DFT (r2SCAN) predicts that Ti3C2Ta (P6_3/mmc, No. 194) has a ΔH_f of -0.71 eV atom⁻¹.
MACE-MPA-0 (machine-learned potential) predicts that AgCuIn2SeSTe2 (P1, No. 1) has a ΔH_f of -0.36 eV atom⁻¹.
DFT (PBEsol) predicts that TiFe2Pb (Fm-3m, No. 225) has a ΔH_f of 0.04 eV atom⁻¹.
rVV10 gives GeSb2STe3 (R3m, No. 160) a ΔH_f of -0.18 eV atom⁻¹.
vdW-DF3-opt2 gives WAlS4 (C2/m, No. 12) a ΔH_f of -0.84 eV atom⁻¹.
MACE-MPA-0 (machine-learned potential) predicts that Hf4NiZn (Cmmm, No. 65) has a ΔH_f of -0.22 eV atom⁻¹.
DFT (r2SCAN) gives Sr2SnO2Se2 (C2/m, No. 12) a ΔH_f of -2.10 eV atom⁻¹.
DFT (r2SCAN) predicts that ZnAgIn2Al6 (Amm2, No. 38) has a ΔH_f of 0.09 eV atom⁻¹.